Simulation summary

Cu2SiSe3 (space group Cc, No. 9) by ensemble Monte Carlo (on r²SCAN's valleys corrected by HSE06) -> drift velocity of electrons in an electric field of 20 kV/cm 1.25 10⁷ cm/s